Simulation summary

Crystal	Symmetry	System	Theory	Remark	Direct nonradiative multiphonon hole capture cross section at room temperature, initial charge state +1 [cm²]	Direct nonradiative multiphonon hole capture cross section at T = 150 K, initial charge state +1 [cm²]	Direct nonradiative multiphonon hole capture cross section at T = 450 K, initial charge state +1 [cm²]	Direct multiphonon hole capture coefficient at room temperature for the defect in charge state +1 [cm³/s]	Thermal activation energy of σp near 300 K, hole capture by the defect in charge state +1 [eV]
diamond cubic Si	Fd-3m	Pt on Si's site next to Te on Si's site, net spin 0 μB at charge +2 and 1 μB at charge +1	HSE06 + one-dimensional multiphonon theory	such values missed their lab check badly, and real capture can be far faster	3.3e-16	9.3e-17	5.3e-16	5.2e-09	0.04